Computed values

Q: What does DFT (r2SCAN) give for Sc3RuSi3 (#62)?
A: The D_calc is 4.44 g/cc, the energy above the convex hull of competing phases is -6 meV atom⁻¹, the atomisation energy per atom is 5.55 eV atom⁻¹ and the DOS at the Fermi level is 0.44 per eV per atom.

Q: What does r2SCAN+rVV10 give for Ag5CdCl8 (#82) (remark: with most of the surface rearranged)?
A: The elongation of the Wulff shape is 1, the flatness of the equilibrium crystal shape is 1.11, the area-weighted mean surface energy from the Wulff construction is 0.316 J m-2 and the sphericity of the Wulff shape is 0.94.